Calculated properties

formula	case	theory	remark	result
breaking by water, helped by H3PO4, of the Si-Si bond of an edge SiF2-Si on a ten-atom silicon cage capped with H (a (100)-face cluster model of silicon), in aqueous solution	3 extra explicit H2O, [etchant] = 1 M, associative pathway	PBE0-D3(BJ)/SMD//B3LYP-D4	this method missed its lab check	Gibbs energy of the reactant complex relative to the separated reactants (25 °C) 28.5 kJ/mol; Gibbs energy of the first transition state relative to the separated reactants (Si-O forms and 2 H transfers, 25 °C) 59.3 kJ/mol; Gibbs energy of the intermediate relative to the separated reactants (adduct, 25 °C) 36.6 kJ/mol; Gibbs energy of the second transition state relative to the separated reactants (Si-Si breaks and 2 H transfers, 25 °C) 80.5 kJ/mol; Gibbs energy of the product complex relative to the separated reactants (25 °C) -51.4 kJ/mol
the aqueous cleavage of the Ga-N bond of Ga(OH)F(H2O)-NHGa(OH)2(H2O) (a cluster model of GaN) by F⁻	3 further explicit waters, etchant at 1 mol/L, a path on which the metal first binds the new group	PBE0-D3(BJ)/SMD//B3LYP-D4	this method missed its lab check; includes the metal's uptake of water; the metal may hold too few waters; forms with a further bridge, which can be much lower, were left out	Gibbs energy of the reactant complex relative to the separated reactants (25 °C) 3.1 kJ/mol; Gibbs energy of the first transition state relative to the separated reactants (Ga-F forms, 25 °C) 21.4 kJ/mol; Gibbs energy of the intermediate relative to the separated reactants (with the bond whole and a new group other than water on the metal, 25 °C) -9.6 kJ/mol; Gibbs energy of the second transition state relative to the separated reactants (Ga-N breaks, 25 °C) 44.9 kJ/mol; Gibbs energy of the product complex relative to the separated reactants (25 °C) -25.5 kJ/mol
the aqueous cleavage of the Si-Si bond of SiF3-SiH2OH (a cluster model of silicon) by F⁻	3 further explicit waters, etchant at 1 mol/L, associative path	DLPNO-CCSD(T)/CBS//B3LYP-D4 plus ωB97M-V/SMD solvation	this method missed its lab check	Gibbs energy of the reactant complex relative to the separated reactants (25 °C) 8.4 kJ/mol; Gibbs energy of the first transition state relative to the separated reactants (Si-F forms, 25 °C) 9.2 kJ/mol; Gibbs energy of the first intermediate relative to the separated reactants (adduct, 25 °C) -26.0 kJ/mol; Gibbs energy of the second transition state relative to the separated reactants (Si-O forms, Si-Si breaks and H transfer, 25 °C) 65.1 kJ/mol; Gibbs energy of the second intermediate relative to the separated reactants (with the bond broken and a new group on the center, 25 °C) 29.9 kJ/mol; Gibbs energy of the third transition state relative to the separated reactants (4 H transfers, 25 °C) 44.8 kJ/mol
aqueous oxidation of the Si-B bond of SiH2(OH)-BH3⁻ (a cluster model of boron-doped silicon) by peracetic acid with HF	3 additional explicit water molecules, 1 M preassociated etchant, single-step oxidation	PBE0-D3(BJ)/SMD//B3LYP-D4	this method missed its lab check	Gibbs energy of the reactant complex relative to the separated reactants (25 °C) 11.9 kJ/mol; Gibbs energy of the transition state relative to the separated reactants (Si-O forms, B-O forms, Si-B breaks and O-O breaks, 25 °C) 80.1 kJ/mol; Gibbs energy of the product complex relative to the separated reactants (25 °C) -465.0 kJ/mol
reaction Si(OH)3-SiF3 + F⁻ (Si-Si cleavage, aqueous, Si cluster model)	3 extra explicit H2O, [etchant] = 1 M, associative pathway	LC-ωPBE-D3(BJ)/SMD//B3LYP-D4	this method missed its lab check	Gibbs energy of the reactant complex relative to the separated reactants (25 °C) 8.5 kJ/mol; Gibbs energy of the first transition state relative to the separated reactants (Si-F forms, 25 °C) 32.9 kJ/mol; Gibbs energy of the first intermediate relative to the separated reactants (adduct, 25 °C) -3.8 kJ/mol; Gibbs energy of the second transition state relative to the separated reactants (Si-Si breaks, 25 °C) 26.9 kJ/mol; Gibbs energy of the second intermediate relative to the separated reactants (with the bond broken and a new group on the center, 25 °C) 2.1 kJ/mol; Gibbs energy of the third transition state relative to the separated reactants (Si-O forms and H transfer, 25 °C) -0.4 kJ/mol
aqueous cleavage of the Ge-O bond of Ge(GeH3)(OH)2-OGeH3 (a cluster model of germanium's native oxide) by HF with H3O⁺	3 additional explicit water molecules, 1 M preassociated etchant, associative pathway	ωB97M-V/C-PCM//B3LYP-D4	this method missed its lab check	Gibbs energy of the reactant complex relative to the separated reactants (25 °C) 16.5 kJ/mol; Gibbs energy of the first transition state relative to the separated reactants (Ge-F forms and H transfer, 25 °C) 21.8 kJ/mol; Gibbs energy of the first intermediate relative to the separated reactants (adduct, 25 °C) -9.4 kJ/mol; Gibbs energy of the second transition state relative to the separated reactants (H transfer, 25 °C) 9.5 kJ/mol; Gibbs energy of the second intermediate relative to the separated reactants (adduct, 25 °C) 10.9 kJ/mol; Gibbs energy of the third transition state relative to the separated reactants (Ge-O breaks, 25 °C) 18.1 kJ/mol
aqueous reaction of H3PO4 with Si(NH2)3–NH2 (a molecular model of silicon nitride) to cleave the Si–N linkage	4 extra explicit H2O, [etchant] = 1 M, associative pathway	PBE0-D3(BJ)/SMD//B3LYP-D4	this method missed its lab check	Gibbs energy of the reactant complex relative to the separated reactants (25 °C) -22.4 kJ/mol; Gibbs energy of the first transition state relative to the separated reactants (Si-O forms, 25 °C) 1.9 kJ/mol; Gibbs energy of the first intermediate relative to the separated reactants (adduct, 25 °C) -33.0 kJ/mol; Gibbs energy of the second transition state relative to the separated reactants (3 H transfers, 25 °C) -34.2 kJ/mol; Gibbs energy of the second intermediate relative to the separated reactants (adduct, 25 °C) -84.8 kJ/mol; Gibbs energy of the third intermediate relative to the separated reactants (adduct, 25 °C) -76.9 kJ/mol
the aqueous cleavage of the Si-O bond of Si(OH)2F-OSi(OH)3 (a cluster model of SiO2) by water	6 further explicit waters, in pure water, associative path	ωB97M-V/SMD//B3LYP-D4	this method missed its lab check	Gibbs energy of the reactant complex relative to the separated reactants (25 °C) -0.6 kJ/mol; Gibbs energy of the first transition state relative to the separated reactants (Si-O forms, 25 °C) 25.6 kJ/mol; Gibbs energy of the first intermediate relative to the separated reactants (adduct, 25 °C) 22.4 kJ/mol; Gibbs energy of the second intermediate relative to the separated reactants (adduct, 25 °C) 36.7 kJ/mol; Gibbs energy of the third transition state relative to the separated reactants (H transfer, 25 °C) 41.5 kJ/mol; Gibbs energy of the third intermediate relative to the separated reactants (adduct, 25 °C) 39.7 kJ/mol
reaction of H3O⁺(aq) with the Sc2O3 model cluster ScF2(H2O)-OSc(OH)2(H2O) that hydrolyzes the Sc–O bond	hydrolysis in 1 M etchant with 3 extra explicit solvent waters	r²SCAN-D4/SMD//B3LYP-D4	this method missed its lab check; includes the metal's uptake of water; the metal may hold too few waters; forms with a further bridge, which can be much lower, were left out	Gibbs energy of the reactant complex relative to the separated reactants (25 °C) -122.9 kJ/mol; Gibbs energy of the transition state relative to the separated reactants (Sc-O breaks, 25 °C) -80.6 kJ/mol
reaction of H3O⁺(aq) with the ZnTe model cluster Zn(OH)(H2O)2-TeH that hydrolyzes the Zn–Te bond	hydrolysis in 1 M etchant with 3 extra explicit solvent waters	PBE0-D3(BJ)/SMD//B3LYP-D4	this method missed its lab check; includes the metal's uptake of water; the metal may hold too few waters	Gibbs energy of the reactant complex relative to the separated reactants (25 °C) -42.2 kJ/mol; Gibbs energy of the transition state relative to the separated reactants (Zn-Te breaks, 25 °C) 8.0 kJ/mol; Gibbs energy of the product complex relative to the separated reactants (25 °C) -10.7 kJ/mol
oxidation of the Si-Si bond in the silicon cluster model SiH(SiH3)2-SiH3 by H2O2 in aqueous solution	no additional explicit waters, 1 M etchant, concerted oxidation	PBE0-D3(BJ)/SMD//B3LYP-D4	this method missed its lab check	Gibbs energy of the reactant complex relative to the separated reactants (25 °C) 23.0 kJ/mol; Gibbs energy of the transition state relative to the separated reactants (2 Si-O bonds form, Si-Si breaks and O-O breaks, 25 °C) 164.8 kJ/mol; Gibbs energy of the product complex relative to the separated reactants (25 °C) -438.9 kJ/mol
Ge–Ge bond oxidation in GeH2(OH)-GeH3 (a germanium cluster model) by H2SO5 in aqueous solution	3 extra explicit H2O, preassociated etchant at 1 mol/L, multistep oxidation	ωB97M-V/SMD//B3LYP-D4	this method missed its lab check	Gibbs energy of the reactant complex relative to the separated reactants (25 °C) 1.1 kJ/mol; Gibbs energy of the first transition state relative to the separated reactants (Ge-O forms, 25 °C) 21.6 kJ/mol; Gibbs energy of the first intermediate relative to the separated reactants (adduct, 25 °C) 16.2 kJ/mol; Gibbs energy of the second transition state relative to the separated reactants (H transfer, 25 °C) 19.8 kJ/mol; Gibbs energy of the second intermediate relative to the separated reactants (adduct, 25 °C) 10.3 kJ/mol; Gibbs energy of the product complex relative to the separated reactants (25 °C) -382.2 kJ/mol